| Formula | System | Method | Remark | O 1s BE shift (initial state only) vs. mean O BE of the defect-free film [eV] | O 1s BE shift (initial state only, same atom, defective minus pristine) [eV] |
|---|---|---|---|---|---|
| amorphous mixed oxide of indium, gallium and zinc in the atomic proportions 1:4:1 | O atom (bonded to 3 Ga; 2.85 Å from the defect) at an O vacancy holding one H (charge -1; as H on metal; the missing O was bonded to 2 Ga and 1 Zn; nearest metals Ga at 1.3 Å, Ga at 1.7 Å, Zn at 2.1 Å, Ga at 3.0 Å and Ga at 3.5 Å) | r2SCAN | not checked against measurements; a learned potential made the glass; metals trap two of the electrons, and in HSE06 such forms are almost never as stable as charge +1; without the cell's charged background, about 0.2 eV higher per unit of positive charge; with the core hole its sign may differ | 0.38 | -0.06 |
| amorphous In-Ga-Zn oxide (In:Ga:Zn = 1:1:2) | O atom (bonded to 2 In and 1 Zn; 3.69 Å from the defect) at an O vacancy with one H 4.3 Å away (charge -1; as H on metal; the missing O was bonded to 2 In and 2 Zn; the metals nearest to the vacant site are In at 1.7 Å, Zn at 1.9 Å, Zn at 2.0 Å, Zn at 2.6 Å and Zn at 3.3 Å) | r2SCAN | not checked against measurements; a learned potential made the glass; it may ionize in a larger cell; metals trap two of the electrons, and in HSE06 such forms are almost never as stable as charge +1; includes a lasting rearrangement of the glass; without the cell's charged background, about 0.2 eV higher per unit of positive charge; with the core hole its sign may differ | -0.20 | -0.19 |